{"compound": "CH3I(ads) → CH3(ads) + I(ads) on TiN(100) with mixed N/Ti termination", "method": "optB88-vdW//rev-vdW-DF2", "remark": "not checked against measurements", "reaction energy with each species adsorbed separately [eV]": -1.46}
{"compound": "zirconia", "space_group": "P42/nmc", "system": "interstitial silver atom, at the chemical-potential limit giving the lowest formation energy, Δμ(Ag) = 0 eV (elemental reference)", "method": "r²SCAN with HSE06 band edges", "remark": "a lower state may be missing; an unsure finite-size correction; not checked against measurements", "formation energy in the +4 charge state with the Fermi level at the valence band maximum [eV]": -2.01}
{"compound": "bromellite (beryllium oxide)", "system": "carbon-on-beryllium substitution, +2 charge state, 1 × 10²⁰ defects per cm³, excluding scattering by free carriers, isotropic average", "method": "HSE06 (partly with r²SCAN force constants) + T-matrix and Boltzmann transport", "remark": "the same calculation in r2SCAN missed its lab check on dopants that give free carriers; the defect's scattering is probably a little low", "lattice thermal conductivity reduction at room temperature [%]": 51, "1/κ_defective − 1/κ_pristine at room temperature [m K/kW]": 2.7}
{"compound": "a-SiO2 slab with 4.1 surface OH per nm²", "system": "reaction O-[C5H15N2Si]* + Hf(NMe2)4 → O-Hf(NMe2)3* + [C5H15N2Si]NMe2 (Hf(NMe2)4 = tetrakis(dimethylamido)hafnium) at a full inhibitor layer of tris(dimethylamino)(methyl)silane (bound by SiMe(NMe2)3 + H* → SiC5H15N2* + C2H7N; 1.4 per nm²), less one molecule per cell,, in-plane cell area 1.45 nm², pressure of the gas 10 Pa", "method": "transition-state theory on r²SCAN+rVV10", "remark": "not checked against measurements; one patch of a glass that a learned potential made; the slab has a lower form; with estimated vibrations", "log10(r_net / s⁻¹) per site at 150 °C, competing reactions neglected": -12.8, "log10(r_net / s⁻¹) per site at 250 °C, competing reactions neglected": -11.4, "log10(r_net / s⁻¹) per site at 350 °C, competing reactions neglected": -10.4}
{"compound": "thermal ALD cycle Ni(CO)4 → purge → AlI3 → purge → H2 → purge for NiAl on the Al/Ni-terminated (110) surface of NiAl", "system": "doses: 10 Pa for 2 s then 100 Pa for 10 s then 100 Pa for 10 s, with 5 s purges", "method": "a mean-field microkinetic model on rev-vdW-DF2 (worse than guessing on published processes)", "remark": "this model missed its lab check; growth from the precursor alone may be false; the model has no sink for the precursor's carbon, so any that stays limits growth; unlimited, CVD-like growth from an endless supply of gas, off the film's composition; the precursor alone deposits more if its residues can form a compound", "net number of Al atoms deposited per unit area per cycle at 300 °C [atoms/nm²]": 5.4, "net number of Ni atoms deposited per unit area per cycle at 300 °C [atoms/nm²]": 3000, "net number of Al atoms deposited per unit area per cycle at 400 °C [atoms/nm²]": 160, "net number of Ni atoms deposited per unit area per cycle at 400 °C [atoms/nm²]": 1300}
{"compound": "amorphous Al2O3 with 7.2 OH per nm²", "system": "C atom (bonded to H and 2 C) of intact adsorbed hexafluoroacetylacetone (enol), coverage 0.90 per nm²", "method": "r²SCAN on r²SCAN+rVV10 geometries", "remark": "one small patch, and a learned potential made the glass; the surface is metastable, as it has a lower form", "ground-state q_Bader(C) [e]": 0.18}
{"compound": "dinickel silicide", "space_group": "Pnma", "system": "randomly distributed Si vacancies, concentration 9% on the silicon sublattice, 3.1 per 100 sites overall", "method": "r²SCAN on PBEsol geometries", "density of states at the Fermi level [states/(eV atom)]": 0.34}
{"compound": "wurtzite aluminum nitride", "system": "vacant nitrogen site next to an interstitial hydrogen atom, charge -1, spin 1/2, about C1 symmetry, nucleus: Al with 3 N at 1.90 to 1.94 Å, 3.07 Å from the atom with the most spin", "method": "PBEsol on HSE06 geometries", "remark": "the isotropic part lacks core polarization", "²⁷Al Fermi contact coupling A_iso [MHz]": 194, "²⁷Al dipolar hyperfine coupling b (A∥ = a_iso + 2b) [MHz]": 14.3}
{"compound": "amorphous In-Ga-Zn oxide (In:Ga:Zn = 2:3:1)", "system": "O atom (bonded to 2 Ga and 1 Zn; 2.05 Å from the defect) at an O vacancy (charge +2; the missing O was bonded to 1 In, 2 Ga and 1 Zn; nearest metals Ga at 1.9 Å, Ga at 2.2 Å, Zn at 2.3 Å, In at 2.7 Å and Ga at 3.0 Å)", "method": "HSE06 on r²SCAN geometries", "remark": "such values missed their lab check; a learned potential made the glass; the sign means little, as η is near 1", "oxygen-17 quadrupolar coupling C_Q [MHz]": 4.96}
{"compound": "periclase (magnesium oxide)", "system": "vanadium-on-magnesium substitution", "method": "r²SCAN with HSE06 band edges", "remark": "this method missed its lab check", "highest thermodynamically stable charge state [e]": 3, "lower limit of the stable charge states [e]": 0.00}
{"compound": "α-AlF3(01-12) at its fivefold site", "system": "reaction Al* + 3 F* + 2 SiH4(g) → Al vacancy + AlH2F(g) + 2 SiH3F(g) at a top Al atom (originally bonded to 5 F), 1.92 nm² cell", "method": "RPBE//r²SCAN+rVV10", "remark": "r2SCAN+rVV10 missed its lab check on which materials etch", "energy change of the overall reaction per etched atom [eV]": 4.38}
{"compound": "monoclinic hafnium oxide", "space_group": "P21/c", "system": "interstitial cobalt atom, total magnetic moment 2 μB for q = +3 and 1 μB for q = +2", "method": "DFT-HSE06", "configuration-coordinate difference ΔQ between the q = +3 and q = +2 equilibrium geometries [amu^½ Å]": 1.87, "largest atom displacement on changing charge state, +3/+2 [angstrom]": 0.06}
{"compound": "non-crystalline Si3N4 with 4.3 surface NH2 and 4.3 surface NH per square nanometer", "system": "reaction [C4H10O3Si]H* + MoO2Cl2 → [C4H10O3Si]MoO2Cl* + HCl at a full inhibitor layer of butyltrihydroxysilane (bound by Si(nBu)(OH)3 + NH2* → SiC4H11O3* + NH3; 3.4 per nm²), less one molecule per cell,, 1.16 nm² of surface per supercell", "method": "r²SCAN+rVV10", "remark": "not checked against measurements; its edge-sharing tetrahedra may be unusually reactive; one patch of a glass that a learned potential made; the reference layer relaxed to a lower form; the slab has a lower form", "apparent activation energy relative to the separated reactants [eV]": -0.19, "barrier height measured from the adsorbed state [eV]": 1.11, "reaction energy before product desorption, relative to the separated reactants [eV]": -0.37, "reaction energy from the separated reactants to the separated products [eV]": -0.26}
{"compound": "bare Ru(0001) surface", "system": "F atom (bonded to 3 Ru of the surface) of the adsorbed product of the step MoF6 → MoF5* + F*, θ = 0.99 nm⁻²", "method": "r²SCAN+rVV10", "remark": "the product may have lower forms", "shortest F–Ru bond length to the surface [angstrom]": 2.23, "maximum F–Ru bond distance to the substrate [angstrom]": 2.25, "height above the topmost non-hydrogen atom of the adsorbate-free surface [angstrom]": 1.6}
{"compound": "amorphous InGaZnO4 (cooled at 3 K/ps)", "system": "defect-free, quenched sample 5", "method": "r²SCAN ΔSCF", "remark": "such values missed their lab check; a learned potential made the glass", "avg. O 1s − In 3d BE separation shift (sample minus In2O3 crystal) [eV]": 0.18, "change in the average O 1s − Ga 2p binding energy difference relative to crystalline β-Ga2O3 [eV]": -0.25, "avg. O 1s − Zn 2p BE separation shift (sample minus ZnO crystal) [eV]": -0.17}
{"compound": "amorphous mixed oxide of indium, gallium and zinc in the atomic proportions 1:4:1", "system": "In atom (bonded to 6 O; 3.75 Å from the defect) at interstitial H (charge -1; as a hydroxyl; nearest metals Ga at 2.4 Å, Zn at 2.5 Å, Zn at 2.5 Å, Ga at 2.8 Å and In at 3.0 Å)", "method": "LAK on r²SCAN geometries", "remark": "such values missed their lab check, which had only other elements; a learned potential made the glass; it may ionize in a larger cell; metals trap two of the electrons, and in HSE06 such forms are almost never as stable as charge +1", "C_Q (e²qQ/h) of ¹¹⁵In [MHz]": -289}
{"compound": "bare Cu(111)", "system": "ordered monolayer of the phosphonic acid C11H26NO3P (R-PO(OH)2 → RPO3H* + ½ H2, R = 11-aminoundecyl), 4.55 molecules per nm², 1 per cell", "method": "optB88-vdW on rev-vdW-DF2 geometries", "remark": "not checked against measurements; noisy by about 0.05 eV", "bare-substrate work function [eV]": 5.06}
{"compound": "bare Co(0001) surface", "system": "surface Co atom (bonded to 9 Co, and to S of the adsorbate; 0.1 Å above the adsorbate-free surface's top heavy atom; one of 2 alike) beside the adsorbed product of the step EtSH → SEt* + H* (EtSH dissociates at a bond to H), θ = 1.19 nm⁻²", "method": "PBEsol ΔSCF on r²SCAN+rVV10 geometries", "remark": "its lab check passed, but had no case like this; the product may have lower forms; about the mean of a spin-split line", "Co 2p3/2 relative binding energy (substrate line set to zero) [eV]": -0.17}
{"compound": "diamond cubic silicon", "system": "platinum on a lattice site next to an interstitial hydrogen atom, total magnetic moment 0 μB for q = +1 and 1 μB for q = 0", "method": "HISS", "remark": "one vibration describes it poorly; such values missed their lab check", "HR factor, q = +1, starting at the q = 0 geometry": 10, "energy of the effective phonon mode at charge +1, 1D configuration coordinate for the +1/0 transition [meV]": 18, "HR factor, q = 0, starting at the q = +1 geometry": 17, "energy of the effective phonon mode at charge 0, 1D configuration coordinate for the +1/0 transition [meV]": 13, "free-to-bound emission linewidth at 0 K (electron capture in charge state +1) [eV]": 0.10, "PL band width W(0 K) for hole capture by the 0 state [eV]": 0.06}
{"compound": "gaseous Mo(NtBu)2(NH2)2⁻", "system": "doublet, anion of: diamidobis(tert-butylimido)molybdenum", "method": "ωB97X-D3(BJ)", "highest Hirshfeld spin population on one tert-butylimido ligand": 0.03, "spin population per NH2 ligand (Hirshfeld)": 0.07}
{"compound": "gas-phase ion-pair formation e⁻ + iBu → Me2C=CH2⁺ + H⁻ + e⁻", "system": "parent molecule: isobutyl radical", "method": "PBE0-D3(BJ)//ωB97X-D3(BJ)", "remark": "not checked against measurements", "reaction threshold energy from thermochemistry at 0 K [eV]": 9.59}
{"compound": "surface-bound RuF5 on aluminum-terminated RuAl(100)", "method": "detailed balance with unit sticking on optB88-vdW//rev-vdW-DF2", "remark": "the same calculation in rev-vdW-DF2 missed its lab check on binding energies", "common logarithm of the desorption rate coefficient k_des in s⁻¹ at 200 °C": -78.6, "common logarithm of the desorption rate coefficient k_des in s⁻¹ at 300 °C": -61.7, "common logarithm of the desorption rate coefficient k_des in s⁻¹ at 400 °C": -49.8}
{"compound": "CH substituting for N in freestanding monolayer h-BN", "method": "rev-vdW-DF2", "remark": "a lower bound, as the guest's own compounds aren't counted; not checked against measurements", "zero-charge formation energy under boron-rich conditions, with carbon from graphite and hydrogen from H2 gas [eV]": 0.20, "zero-charge formation energy under nitrogen-rich conditions, with carbon from graphite and hydrogen from H2 gas [eV]": 2.75}
{"compound": "amorphous mixed oxide of indium, gallium and zinc in the atomic proportions 3:1:2", "system": "O atom (bonded to 3 In and 1 Ga at 2.11 to 2.26 Å), defect-free, melt-quenched sample 2", "method": "r²SCAN with semicore states", "remark": "such values missed their lab check; a learned potential made the glass; the sign means little, as η is near 1", "oxygen-17 quadrupolar coupling C_Q [MHz]": -2.48}
{"compound": "SiH2SiH2* dissociation to 2 SiH2* on the Co/Si termination of CoSi(100)", "method": "rev-vdW-DF2", "remark": "not checked against measurements", "reaction energy with each species adsorbed separately [eV]": 0.26}
{"compound": "HZO", "space_group": "Pc", "system": "carbon-on-oxygen substitution next to a magnesium-on-hafnium substitution, polar orthorhombic phase, alternating Hf and Zr (001) planes, +2 charge state, 3-fold coordinated O site, C1 symmetry", "method": "DFT-r2SCAN", "average distance between the defect C atom and 2 neighboring O atoms [angstrom]": 1.309, "total spin magnetic moment [μB]": 0}
{"compound": "pseudomorphic Ag overlayer on Fe(100)", "method": "RPBE", "remark": "the same calculation in r2SCAN+rVV10 missed its lab check on wetting", "differential formation energy per atom of monolayer 1, unstrained bulk metal reference (wetting if negative) [eV]": -0.32, "formation energy per atom of monolayer 2 relative to the unstrained bulk metal [eV]": 0.00, "formation energy per atom of monolayer 3 relative to the unstrained bulk metal [eV]": 0.03, "change in surface free energy from the first ML at 0 K, with the metal chemical potential set to the bulk metal [J/m²]": -0.62, "adsorption energy per atom of the first monolayer, free-atom reference (positive = exothermic) [eV]": 2.33, "first-monolayer subsurface energy relative to the surface overlayer, per atom (negative if burial is favoured) [eV]": 1.30}
{"compound": "interstitial F in amorphous In-Zn oxide (In:Zn = 2:1)", "system": "at a site where it rests at charge -1 as a fluoride ion, with F bonded to Zn at 1.99 Å, Zn at 2.17 Å, In at 2.55 Å, Fermi level at the conduction band minimum, against ½F2", "method": "HSE06 (relaxed in HSE06)", "remark": "a learned potential made the glass; not checked against measurements; one site in one model", "energy required to form the defect in charge state -1 [eV]": -2.88}
{"compound": "Ne + Sb system (two neutral atoms in free space)", "system": "lowest unrestricted SCF solution located", "method": "scalar-relativistic ωB97M-V", "remark": "unlike r2SCAN's", "Nα − Nβ at R = 2 Å": 1}
{"compound": "LaMg2Pd", "space_group": "Cmcm", "system": "r2SCAN structure, axes a < c < b", "method": "r²SCAN + SOC", "G/A (ballistic) across (001) [×10¹⁵ S/m²]": 0.310, "G/A (ballistic) across (100) [×10¹⁵ S/m²]": 0.439, "G/A (ballistic) across (010) [×10¹⁵ S/m²]": 0.207, "G/A (ballistic) across (110) [×10¹⁵ S/m²]": 0.415, "G/A (ballistic) across (101) [×10¹⁵ S/m²]": 0.419, "G/A (ballistic) across (011) [×10¹⁵ S/m²]": 0.286}
{"compound": "RhF5* + AlH3F* -> RhHF5* + AlH2F* on Al/Rh-terminated RhAl (110)", "method": "r²SCAN+rVV10//rev-vdW-DF2", "remark": "this method puts whole depositions too far uphill; the surface itself rearranges", "reaction energy with each species adsorbed separately [eV]": 1.64}
{"compound": "wurtzite Al0.75Sc0.25N with B on 8.33% of the cation sites", "system": "(0001) film at -1% biaxial strain, one quasi-random Al32Sc12B4N48 cell, single domain", "method": "r²SCAN+rVV10", "remark": "this method missed its lab check", "out-of-plane d33,f of a substrate-clamped film [pm/V]": 7.30}